Calculated properties

MoWSe2Te2 (P-6m2, hexagonal), Mo(W)^×, biaxial ε_∥ = -0.75%, (0001) plane in the ordered lattice's basis, cell size 24 atoms by rev-vdW-DF2 -> average outward breathing displacement of the defect's nearest neighbours -0.006 Å, maximum host-atom displacement 0.006 Å
C14 Mn2Zr (P6_3/mmc, hexagonal), (10-10) face, t_film = 8.4 Å by DFT-PBEsol -> surface energy σ 2.62 J/m²
L10 PtPd by DFT (r2SCAN) -> volume 15.1 Å^3/atom
CuAu-ordered Ga2SbAs by DFT-PBEsol -> volume 25.5 Å^3/atom
B27 titanium monosilicide, (100) face, t_film = 16.3 Å by RPBE -> work function 2.83 eV
GeSi3C4 (P3m1) by DFT-PBEsol -> lattice parameter along the a axis 3.115 Å, c 10.20 Å
WNbSe2Te2 (P-6m2, hexagonal), Ta(W), x_Ta = 25% by rev-vdW-DF2 -> lattice parameter along the a axis 3.501 Å, c 13.40 Å, average of the 6 shortest interatomic distances from the doping site 2.791 Å, atomic volume change ΔΩ/Ω_0 1.014 %
pyrite-type PtSb2 (Pa-3), (001) surface, 6.5 Å film by DFT (r2SCAN) -> E_vac − E_VBM 4.79 eV
Al2PtCo (P4/mmm, tetragonal), Zn(Pt), 1/8 substitution by DFT (r2SCAN) -> mean density of states in a window of roughly ±0.4 eV centred on E_F 0.260 states/eV per atom, electron spin polarization in an energy window around E_F 21.51 %, total magnetic moment per cell 7.034 Bohr magnetons, maximum local spin moment 1.073 Bohr magnetons
Rb2MgCaF6 (Fm-3m, cubic) by DFT-PBE -> average electronic part of the relative permittivity 2.161, isotropically averaged refractive index n(λ → ∞) 1.470, extraordinary minus ordinary refractive index 0.000
A15 Ta3Ge (Pm-3n, cubic), Vac(Ge)^×, 32-atom supercell, Ta-rich conditions by DFT-PBE -> defect formation energy 3.71 eV
NaK4Cl5 (Immm, orthorhombic), (010) face, t_film = 12.3 Å by DFT-PBEsol -> electron affinity 1.30 eV